r²SCAN run on Ca₄Ga₆O₁₃ [I4̄3m, no. 217] (remark: doubtful) finished: hole mass (harmonic mean over directions) = 6.981 m_e
r²SCAN run on KCd₂InTe₂Se₂ [Fmm2, no. 42] finished: hole mass (harmonic mean over directions) = 0.438 m_e, highest zone-centre vibration of the computed cell = 222.6 cm⁻¹
r²SCAN run on ordered SrLuCuSe₀.₅S₂.₅ [Cm, no. 8] finished: hole mass (harmonic mean over directions) = 0.625 m_e, highest zone-centre vibration of the computed cell = 303.8 cm⁻¹, energy of mixing from SrLuCuSe3 and SrLuCuS3 in the Cmcm structure = -1.947 meV/atom
LDA run on LaGaOSe₂ [Pbcm, no. 57] finished: hole mass (harmonic mean over directions) = 0.413 m_e